DFT results

Task: estimate the PBEsol on r²SCAN geometries result for Zr on Ni's site in amorphous Ni50Zr50 (mean over sites) (remark: the same calculation in r2SCAN missed its lab check; a learned potential made the glass; only 1 site gave a value; sites were chosen for an easy hop of the host's atom).
Answer: relative activation energy for vacancy hopping vs Ni (barrier difference less binding) -0.47 eV